formula, case, method, remark, result
inward diffusion of F on N-terminated ε-TaN (101̄1), "the most weakly bound atom of an adsorbed layer of 4.8 F atoms/nm² (4 per cell), with the others left on the surface, from its most stable site on the surface to that up to 2.15 Å deep", rev-vdW-DF2, not checked against measurements; the saddle leads to a state with a displaced host atom, ZPE-uncorrected overall barrier 4.56 eV; ZPE(TS) − ZPE(IS) -0.02 eV; pre-exp. factor (300 °C) 7.9e+12 s⁻¹
α-AlF₃(011̄2) decorated with a single added AlF₃ unit, "ligand transfer F* + Ga(NMe2)3 → NMe2* + GaF(NMe2)2, which hands NMe2 to the added Al atom (originally bonded to 5 F), 1.92 nm² cell", rev-vdW-DF2//r²SCAN+rVV10, r2SCAN+rVV10 missed its lab check on barriers; a higher saddle may lie on the way; the product has a lower form; the saddle may be that of another motion, overall barrier including desorption (largest rise from any state to a later one) 2.51 eV
CuCl(110), "ligand transfer Cl* + Al(CH3)3 → CH3* + AlCl(CH3)2, which hands CH3 to a top Cu atom (originally bonded to 3 Cl), 1.60 nm² cell", RPBE//r²SCAN+rVV10, "r2SCAN+rVV10 missed its lab check on barriers; a more strongly bound state lies off this path; no saddle was found; the product has a lower form; the whole slab distorted, so it may not be the real surface", overall barrier including desorption (largest rise from any state to a later one) 0.28 eV
"hydroxylated monoclinic HfO2(001), with 7.6 bridging OH per nm²", "reaction O-Hf(NMe2)3* + H2O → O-Hf(NMe2)2(OH)* + HNMe2 (co-reactant's ligand exchange; following O-H* + Hf(NMe2)4 → O-Hf(NMe2)3* + HNMe2; the grafted Hf is bonded to two O and one OH of the surface), 1.06 nm² cell", rev-vdW-DF2//r²SCAN+rVV10, "r2SCAN+rVV10 missed its lab check on barriers; the path ends above the lowest product, and the step's own rise may be far lower", overall energy barrier including desorption (largest rise from any state to a later one) 0.91 eV
"H-precovered Si(001)-(2×1), reaction site excepted, with one Ga atom in the subsurface directly under the site", "reaction B2H6(g) → BH3* + BH3(g) (dissociative adsorption) at the two atoms of one dimer (bare Si and bare Si), 2.36 nm² cell", HSE06-D3(BJ)//r²SCAN+rVV10, "r2SCAN+rVV10 missed its lab check on barriers; a lower path may exist; no saddle was found; the path ends above the lowest product, and the step's own rise may be far lower", overall energy barrier including desorption (largest rise from any state to a later one) 1.66 eV
H out-diffusion at Si-terminated ZrSi₂(021), "axes c < a < b, the most weakly bound atom of an adsorbed layer of 9.8 H atoms/nm² (6 per cell), with the others left on the surface, from its most stable site up to 2.58 Å deep to that on the surface", RPBE on rescaled rev-vdW-DF2 geometries, not checked against measurements, ZPE-uncorrected overall barrier 0.21 eV
"(1̄11) crystal plane of beta-phase ZrF₄, as a surface", "ligand transfer F* + HCOOH → HCOO* + HF, which hands HCOO to a top Zr atom (originally bonded to 6 F), 1.80 nm² cell", ωB97M-V//r²SCAN+rVV10, r2SCAN+rVV10 missed its lab check on barriers; the barrier may be largely the molecule's release from another site; the product has a lower form; the saddle may be that of another motion, overall barrier including desorption (largest rise from any state to a later one) 1.87 eV
fluorine-passivated wurtzite ZnO(101̄0) with 11.9 fluorine atoms per nm², "ligand transfer F* + GeCl4 → Cl* + GeFCl3, which hands Cl to a top Zn atom (originally bonded to 4 F and 1 O), 1.34 nm² cell", RPBE//r²SCAN+rVV10, "r2SCAN+rVV10 missed its lab check on barriers; a more strongly bound state lies off this path; the surface is metastable, as it has a lower form", overall barrier including desorption (largest rise from any state to a later one) 1.04 eV
outward diffusion of C at the Al-terminated Al3Ta(110) surface, "1.4 C atoms/nm², from its most stable site 2.15 to 5 Å deep to that up to 2.15 Å deep", RPBE on rescaled rev-vdW-DF2 geometries, "not checked against measurements; a whole plane shifted sideways, so it may depend on the slab's size; a lower route may have been missed", ZPE-uncorrected overall barrier 2.18 eV
inward diffusion of H at the stepped Ir(211) surface, "the most weakly bound atom of an adsorbed layer of 15.1 H atoms/nm² (11 per cell), with the others left on the surface, from its most stable site on the surface to that up to 2.15 Å deep", BEEF-vdW on rescaled rev-vdW-DF2 geometries, not checked against measurements; a lower route may have been missed, ZPE-uncorrected overall barrier 1.25 eV
outward O diffusion at Ru(0001), "the most weakly bound atom of an adsorbed layer of 15.7 O atoms/nm² (9 per cell), with the others left on the surface, from its most stable site 2.15 to 4.3 Å deep to that up to 2.15 Å deep", BEEF-vdW on rescaled rev-vdW-DF2 geometries, not checked against measurements, ZPE-uncorrected overall barrier 1.16 eV
Ge(110) whose top-layer Ge atoms each carry one H, "etch step (*Ge)GeH3 + H(g) → *Ge• + GeH4(g) (H• breaking the last Ge-Ge back bond; once the site has reacted with 2 H2), 1.36 nm² cell", RPBE//r²SCAN+rVV10, r2SCAN+rVV10 missed its lab check on barriers; no saddle was found; semilocal DFT tends to lower or remove radicals' barriers, overall barrier including desorption (largest rise from any state to a later one) 0.00 eV